Calculated properties

Compound; Case; Functional; Remark; Result
gaseous SiMe3(NCO); name: (isocyanato)trimethylsilane; B2GP-PLYP-D3(BJ)//ωB97X-D3(BJ); not checked against measurements; "ionisation energy (vertical) 10.48 eV; adiabatic IP 9.64 eV"
gaseous ZnH(NMe2); name: (dimethylamido)hydridozinc; CCSD(T)//ωB97X-D3(BJ); not checked against measurements; "ionisation energy (vertical) 7.82 eV; adiabatic IP 7.65 eV"
gaseous Fe(CO)3(N2); name: tricarbonyl(dinitrogen)iron; ωB97M-V//ωB97X-D3(BJ); not checked against measurements; "ionisation energy (vertical) 7.51 eV; adiabatic electron affinity EA_ad 1.47 eV; first VDE of the corresponding monoanion 1.98 eV"
gaseous TiCl3(OMe); name: trichloro(methoxo)titanium; PBE0-D3(BJ)//ωB97X-D3(BJ); not checked against measurements; "ionisation energy (vertical) 10.88 eV; adiabatic IP 10.55 eV; electron affinity at the fixed neutral geometry 1.45 eV; adiabatic electron affinity EA_ad 2.17 eV; first VDE of the corresponding monoanion 2.75 eV"
gaseous CHF2Br; name: bromodifluoromethane; B2GP-PLYP-D3(BJ)//ωB97X-D3(BJ); -; "ionisation energy (vertical) 11.37 eV; adiabatic IP 10.91 eV"
gaseous Hf(OEt)3; name: triethoxohafnium; ωB97M-V//ωB97X-D3(BJ); not checked against measurements; "ionisation energy (vertical) 6.10 eV; adiabatic IP 5.79 eV; electron affinity at the fixed neutral geometry 0.27 eV; adiabatic electron affinity EA_ad 0.33 eV; first VDE of the corresponding monoanion 0.38 eV"
gaseous RuF2Cl; name: chlorodifluororuthenium; CCSD(T)//ωB97X-D3(BJ); not checked against measurements; "ionisation energy (vertical) 10.35 eV; electron affinity at the fixed neutral geometry 2.75 eV; adiabatic electron affinity EA_ad 3.26 eV; first VDE of the corresponding monoanion 4.03 eV"
gaseous GeCl3(NCO); name: trichloro(isocyanato)germane; B2GP-PLYP-D3(BJ)//ωB97X-D3(BJ); not checked against measurements; "ionisation energy (vertical) 11.71 eV; adiabatic IP 11.12 eV; electron affinity at the fixed neutral geometry 0.46 eV; adiabatic electron affinity EA_ad 1.88 eV; first VDE of the corresponding monoanion 3.62 eV"